Calculated properties

compound, case, method, remark, result
CO2 adsorbed on Ir(111) precovered with 5.8 O per nm², 1.03 nm² cell, rev-vdW-DF2, -, "Bader net charge Q_ads -0.01 e; work function change upon adsorption, ΔΦ -0.18 eV; highest adsorbate normal-mode frequency (harmonic approximation) 2324 cm-1"
"SiMe2Cl2 adsorbed on Ru(0001), with a quarter layer of O in hcp hollows (2×2)", "coverage 0.99 per nm², intact", r2SCAN+rVV10, "at best metastable, as a reacted form is lower in r2SCAN+rVV10", sum of the net atomic Bader charges over the adsorbate 0.06 e; adsorption-induced work function change -0.57 eV
EtOH adsorbed on bare Mo(110), "coverage 0.89 per nm², intact", r2SCAN+rVV10, -, sum of the net atomic Bader charges over the adsorbate -0.04 e; adsorption-induced work function change -0.94 eV
"WF6 adsorbed on θ-TaN(0001), with a full layer of NH in the places of the next N", "coverage 1.12 per nm², intact", r2SCAN+rVV10, the program warned about an electronic state; an idealized termination, sum of the net atomic Bader charges over the adsorbate -0.58 e; adsorption-induced work function change 2.24 eV; absolute Hirshfeld spin moment of the adsorbate 0.58 μ_B
"adsorption system of COS on hydroxylated Al2O3(0001) (α phase), 15.3 bridging OH nm^-2", "molecular adsorption, coverage 0.73 nm⁻²", r2SCAN+rVV10, -, sum of the net atomic Bader charges over the adsorbate 0.01 e; VL shift upon adsorption -0.04 eV
O3 on TiN(111) capped by 1 ML O in the N lattice sites of the next layer, "molecular adsorption, coverage 1.08 nm⁻²", r2SCAN+rVV10, "an idealized termination; at best metastable, as a reacted form is lower in r2SCAN+rVV10; a bond of the surface opens", sum of the net atomic Bader charges over the adsorbate -0.99 e; adsorption-induced work function change 0.32 eV
HBr adsorbed on α-cristobalite SiO2(101) with 4.9 F per nm², "coverage 0.61 per nm², intact", r2SCAN+rVV10, -, sum of the net atomic Bader charges over the adsorbate 0.02 e; VL shift upon adsorption -0.02 eV